Calculated properties

## hexagonal Os (space group P6₃/mmc), unsupported nanowire of diameter 0.63 nm with its axis along [21̄1̄0], made, 6-atom repeat unit
RPBE on rescaled r2SCAN geometries results
Fermi-level DOS per atom: 1.31 states/(eV atom)

## cubic Mo (space group Im3̄m), unsupported 0.67-nm-thick nanosheet with (110) faces, made, 3-atomic-layer slab, ordered Cl adsorption on the top side at a coverage of 7.1 × 10¹⁴ atoms/cm²
DFT-r2SCAN results
DOS at E_F per conductor atom: 0.941 states/(eV atom)

## cubic Rh (space group Fm3̄m), unsupported 1.14-nm-thick nanosheet with (100) faces, made, 6 ML thick
PBEsol + non-self-consistent spin-orbit coupling on rescaled r2SCAN geometries results
Fermi-level DOS per atom: 1.28 states/(eV atom)

## cubic Nb (space group Im3̄m), unsupported 1.16-nm-thick nanosheet with (100) faces, made, 7 ML thick
RPBE on rescaled r2SCAN geometries results
Fermi-level DOS per atom: 1.14 states/(eV atom)

## cubic RuAl (space group Pm3̄m), unsupported 0.75-nm-thick nanosheet with (100) faces, made, 5 atomic planes thick, aluminum outermost on each side
RPBE on rescaled r2SCAN geometries results
Fermi-level DOS per atom: 0.199 states/(eV atom)

## a-Ta₄₅Al₃₀C₂₅, amorphized by a melt-quench cycle
DFT-PBEsol results
remark: some light atoms bonded to each other; a learned potential made the glass
DOS(E_F): 0.42 states/(eV atom)

## W (space group Im-3m), free-standing 0.46 nm thick (111) film, 5 atomic layers
PBEsol on rescaled r2SCAN geometries results
Fermi-level DOS per atom: 0.622 states/(eV atom)

## cubic Ir (space group Fm3̄m), unsupported 2.31-nm-thick nanosheet with (100) faces, made, 12 ML thick
PBEsol on rescaled r2SCAN geometries results
Fermi-level DOS per atom: 0.983 states/(eV atom)

## Al3Lu (space group Pm-3m), antisite disorder, long-range order parameter 0.74, where 1 is ordered and 0 random
LDA on PBEsol geometries results
Fermi-level DOS per atom: 0.43 states/(eV atom)
total energy per atom referenced to the perfect lattice: 0.146 eV/atom

## cubic NiAl (space group Pm3̄m), unsupported 1.07-nm-thick nanosheet with (111) faces, made, 13 atomic planes, Al termination on each side, ordered Cl adsorption on the top surface at 7.1 atoms nm⁻²
RPBE on rescaled r2SCAN geometries results
DOS at E_F per conductor atom: 0.475 states/(eV atom)

## hexagonal Ru (space group P6₃/mmc), unsupported 1.71-nm-thick nanosheet with (0001) faces, made, 8-atomic-layer slab, ordered H adsorption on the top side at a coverage of 7.9 × 10¹⁴ atoms/cm²
DFT-r2SCAN results
DOS at E_F per conductor atom: 0.886 states/(eV atom)

## Pt (space group Fm-3m), free-standing 0.46 nm diameter [110] nanowire, 3 atoms per repeat
RPBE on rescaled PBEsol geometries results
remark: functionals differ widely on its moments; its moments gain little, and may vanish with more k-points
Fermi-level DOS per atom: 2.02 states/(eV atom)

## IrAl (space group Pm-3m), antisite disorder, long-range order parameter 0.51, where 1 is ordered and 0 random
DFT-PBEsol results
remark: the lattice partly rebuilt itself on relaxing; a cell changed shape, which a film might not allow; not fully relaxed
Fermi-level DOS per atom: 0.42 states/(eV atom)
total energy per atom referenced to the perfect lattice: 0.370 eV/atom

## tetragonal TiAl (space group P4/mmm), randomly distributed Al_Ti substitutional defects, 6% of Ti sites, equivalent to 2.9 per 100 total lattice sites
DFT-PBEsol results
Fermi-level DOS per atom: 0.79 states/(eV atom)

## cubic TiC (space group Fm3̄m), C lattice sites left vacant at random, 24% of C sites, equivalent to 12.0 per 100 total lattice sites
LDA on PBEsol geometries results
Fermi-level DOS per atom: 0.39 states/(eV atom)

## cubic NiSi₂ (space group Fm3̄m), C atoms dispersed at random in the lattice interstices, N_defects/N_sites = 5.8/100
r2SCAN on PBEsol geometries results
remark: many defects may have changed form on relaxing; not fully relaxed
Fermi-level DOS per atom: 0.24 states/(eV atom)

## Ni2Si (space group Pnma), free-standing 0.57 nm diameter [010] nanowire, 9 atoms per repeat, as Ni6Si3
DFT-r2SCAN results
remark: another spin state competes
Fermi-level DOS per atom: 0.554 states/(eV atom)

## a-V₃Si, amorphized by a melt-quench cycle
DFT-PBEsol results
remark: a learned potential made the glass
DOS(E_F): 0.89 states/(eV atom)
energy above the Pm-3n crystal: 0.257 eV/atom

## cubic Mo₃Si (space group Pm3̄n), Mo lattice sites left vacant at random, 8% of Mo sites, equivalent to 6.2 per 100 total lattice sites
r2SCAN on PBEsol geometries results
Fermi-level DOS per atom: 0.51 states/(eV atom)

## TaAs (space group I41md), free-standing 0.44 nm diameter [100] nanowire, 3 atoms per repeat, as TaAs2
DFT-r2SCAN results
remark: the relaxation wasn't fully converged; magnetic here, unlike the bulk, perhaps spuriously
Fermi-level DOS per atom: 0.497 states/(eV atom)

## cubic Al (space group Fm3̄m), unsupported nanowire of diameter 0.45 nm with its axis along [100], made, 4-atom repeat unit
PBEsol on rescaled r2SCAN geometries results
remark: run without spin, though it may be magnetic
Fermi-level DOS per atom: 0.675 states/(eV atom)

## hexagonal MoP (space group P6̄m2), unsupported 1.75-nm-thick nanosheet with (0001) faces, made, 11 atomic planes thick, molybdenum outermost on each side
PBEsol on rescaled r2SCAN geometries results
Fermi-level DOS per atom: 0.537 states/(eV atom)

## cubic TaC (space group Fm3̄m), randomly distributed S_C substitutional defects, 6% of C sites, equivalent to 2.9 per 100 total lattice sites
DFT-PBEsol results
Fermi-level DOS per atom: 0.33 states/(eV atom)

## PtAl (space group P213), free-standing 1.03 nm thick (110) film, 18 atomic layers, both faces Al-terminated and cut 0.65 Å above the next Al/Pt layer
PBEsol on rescaled r2SCAN geometries results
Fermi-level DOS per atom: 0.315 states/(eV atom)